When the gas-phase ion-pair formation e⁻ + NHEt → CH2=NH⁺ + CH3⁻ + e⁻ (parent molecule: ethylaminyl radical) is calculated with CCSD(T)//ωB97X-D3(BJ) (remark: not checked against measurements), the thermochemical threshold energy at 0 K is 10.67 eV. When the gas-phase dissociative electron attachment e⁻ + Ta(iPr)Cl4 → Ta(iPr)Cl3 + Cl⁻ is calculated with PBE0-D3(BJ)//ωB97X-D3(BJ) (remark: not checked against measurements), the thermochemical threshold energy at 0 K is 0.32 eV. We ran B2GP-PLYP-D3(BJ)//ωB97X-D3(BJ) on the ZnCl⁺ + Cl + 2e⁻ channel in electron ionization of gaseous ZnCl₂ (remark: not checked against measurements) and found that its thermochemical threshold energy at 0 K is 13.23 eV. When the electron-induced heterolytic cleavage VOCl₂ → VCl₂⁺ + O⁻ in the gas phase is calculated with CCSD(T)//ωB97X-D3(BJ) (remark: not checked against measurements; some of this molecule's thresholds have a large triples correction), the thermochemical threshold energy at 0 K is 13.76 eV. We ran r²SCAN-D4//ωB97X-D3(BJ) on the gas-phase ion-pair formation e⁻ + HfCp(OMe)3 → HfCp(OMe)2⁺ + OCH3⁻ + e⁻ (remark: not checked against measurements) and found that its thermochemical threshold energy at 0 K is 8.98 eV. We ran CCSD(T)//ωB97X-D3(BJ) on the gas-phase ion-pair formation e⁻ + Mo(NtBu) → Mo⁻ + NtBu⁺ (rearranged) + e⁻ (remark: not checked against measurements; some of this molecule's thresholds have a large triples correction; a ground state's spin is unsure; spin-contaminated) and found that its thermochemical threshold energy at 0 K is 9.20 eV. When the gas-phase electron-impact dissociative ionization SnOF₂ + e⁻ → O⁺ + SnF₂ + 2e⁻ is calculated with B2GP-PLYP-D3(BJ)//ωB97X-D3(BJ) (remark: not checked against measurements), the thermochemical threshold energy at 0 K is 15.53 eV. When the dissociative attachment process e + B₂Cl₄ → Cl + BCl₂BCl⁻ in the gas phase (parent molecule: diboron tetrachloride) is calculated with CCSD(T)//ωB97X-D3(BJ) (remark: not checked against measurements; a ground state's spin is unsure), the thermochemical threshold energy at 0 K is 3.16 eV. We ran PBE0-D3(BJ)//ωB97X-D3(BJ) on the dissociative attachment process e + ZrCl₃I → I + ZrCl₃⁻ in the gas phase (remark: not checked against measurements; a ground state's spin is unsure) and found that its thermochemical threshold energy at 0 K is 2.12 eV. We ran B2GP-PLYP-D3(BJ)//ωB97X-D3(BJ) on the gas-phase dissociative electron attachment e⁻ + TaCl5(SMe2) → TaCl4(SMe2)⁻ + Cl (remark: not checked against measurements) and found that its thermochemical threshold energy at 0 K is 2.15 eV. When electron-impact dissociative attachment of SnClBr₃ gas forming SnBr₃ and Cl⁻ is calculated with B2GP-PLYP-D3(BJ)//ωB97X-D3(BJ) (remark: not checked against measurements), the thermochemical threshold energy at 0 K is -0.10 eV. When electron-impact dissociative attachment of AlH₂(NH₃) gas forming AlH(NH₃) and H⁻ is calculated with ωB97M-V//ωB97X-D3(BJ) (remark: not checked against measurements), the thermochemical threshold energy at 0 K is 1.60 eV. We ran CCSD(T)//ωB97X-D3(BJ) on the gas-phase ion-pair formation e⁻ + ZrCp(OH) → Zr(OH)⁺ + Cp⁻ + e⁻ (remark: not checked against measurements) and found that its thermochemical threshold energy at 0 K is 9.08 eV. When the gas-phase dissociative electron attachment e⁻ + SnCl3(NHMe) → SnCl3 + NHMe⁻ is calculated with PBE0-D3(BJ)//ωB97X-D3(BJ) (remark: not checked against measurements), the thermochemical threshold energy at 0 K is 2.30 eV. When gas-phase Zr(NH₂)⁺ production via e⁻ + Zr(NH₂)₂ → Zr(NH₂)⁺ + NH₂ + 2e⁻ is calculated with ωB97M-V//ωB97X-D3(BJ) (remark: not checked against measurements; a ground state's spin is unsure; spin-contaminated), the thermochemical threshold energy at 0 K is 10.31 eV. When the gas-phase dissociative ionization e⁻ + Ge(O)Me2 → GeMe2⁺ + O + 2 e⁻ is calculated with CCSD(T)//ωB97X-D3(BJ) (remark: not checked against measurements), the thermochemical threshold energy at 0 K is 12.82 eV. We ran PBE0-D3(BJ)//ωB97X-D3(BJ) on the gas-phase dissociative ionization e⁻ + InMe2(PH3) → InMe(PH3)⁺ + CH3 + 2 e⁻ (remark: not checked against measurements) and found that its thermochemical threshold energy at 0 K is 7.91 eV. We ran B2GP-PLYP-D3(BJ)//ωB97X-D3(BJ) on the gas-phase ion-pair formation e⁻ + CuCp(OH2) → Cu(OH2)⁺ + Cp⁻ + e⁻ (remark: not checked against measurements) and found that its thermochemical threshold energy at 0 K is 7.45 eV. We ran r²SCAN-D4//ωB97X-D3(BJ) on the gas-phase dissociative ionization e⁻ + Si(OH)(OtBu) → Si(OH) + OtBu⁺ (rearranged) + 2 e⁻ (remark: not checked against measurements) and found that its thermochemical threshold energy at 0 K is 10.55 eV. When the NHBr⁺ + Br + 2e⁻ channel in electron ionization of gaseous NHBr₂ is calculated with r²SCAN-D4//ωB97X-D3(BJ) (remark: not checked against measurements; a ground state's spin is unsure), the thermochemical threshold energy at 0 K is 11.62 eV. We ran B2GP-PLYP-D3(BJ)//ωB97X-D3(BJ) on the gas-phase dissociative electron attachment e⁻ + SiH2(OEt) → SiH(OEt) + H⁻ (remark: not checked against measurements) and found that its thermochemical threshold energy at 0 K is 1.80 eV. When the dissociative attachment process e + NbOF₂ → O + NbF₂⁻ in the gas phase is calculated with PBE0-D3(BJ)//ωB97X-D3(BJ) (remark: not checked against measurements), the thermochemical threshold energy at 0 K is 6.21 eV. We ran r²SCAN-D4//ωB97X-D3(BJ) on the gas-phase electron-impact dissociative ionization S(O)H + e⁻ → O⁺ + SH + 2e⁻ (remark: not checked against measurements) and found that its thermochemical threshold energy at 0 K is 18.07 eV. When the gas-phase dissociative electron attachment e⁻ + CuCp(PF3) → Cu(PF3) + Cp⁻ is calculated with B2GP-PLYP-D3(BJ)//ωB97X-D3(BJ) (remark: not checked against measurements), the thermochemical threshold energy at 0 K is 2.28 eV. We ran r²SCAN-D4//ωB97X-D3(BJ) on the gas-phase electron-impact dissociative ionization SnHCl₂ + e⁻ → H⁺ + SnCl₂ + 2e⁻ (remark: not checked against measurements) and found that its thermochemical threshold energy at 0 K is 14.73 eV. When the gas-phase dissociative ionization e⁻ + SiMe3(nBu) → SiMe2(nBu) + CH3⁺ + 2 e⁻ is calculated with B2GP-PLYP-D3(BJ)//ωB97X-D3(BJ) (remark: not checked against measurements), the thermochemical threshold energy at 0 K is 13.64 eV. When the dissociative (e,2e) reaction of gas-phase GeCl₃(O₂CH) leading to neutral GeCl₃ and structurally rearranged O₂CH⁺ is calculated with B2GP-PLYP-D3(BJ)//ωB97X-D3(BJ) (remark: not checked against measurements), the thermochemical threshold energy at 0 K is 11.35 eV. We ran ωB97M-V//ωB97X-D3(BJ) on the gas-phase dissociative electron attachment e⁻ + IrCp(NMe3) → Ir(NMe3)⁻ (as loosely held pieces) + Cp (remark: not checked against measurements) and found that its thermochemical threshold energy at 0 K is 3.02 eV. When the gas-phase DEA pathway of CF₃OCH₃ with CF₃⁻ as the ionic fragment and OCH₃ as the neutral fragment (parent molecule: methyl trifluoromethyl ether) is calculated with B2GP-PLYP-D3(BJ)//ωB97X-D3(BJ) (remark: not checked against measurements), the thermochemical threshold energy at 0 K is 2.71 eV. When the gas-phase dissociative ionization e⁻ + TiCpH2 → TiH2 + Cp⁺ + 2 e⁻ is calculated with r²SCAN-D4//ωB97X-D3(BJ) (remark: not checked against measurements), the thermochemical threshold energy at 0 K is 12.21 eV. We ran CCSD(T)//ωB97X-D3(BJ) on the gas-phase dissociative electron attachment e⁻ + SnMe(OH)3 → Sn(OH)3 + CH3⁻ (remark: not checked against measurements) and found that its thermochemical threshold energy at 0 K is 2.94 eV. When the gas-phase ion-pair formation e⁻ + SiF3(StBu) → SiF3⁻ + StBu⁺ (rearranged) + e⁻ is calculated with r²SCAN-D4//ωB97X-D3(BJ) (remark: not checked against measurements), the thermochemical threshold energy at 0 K is 7.98 eV.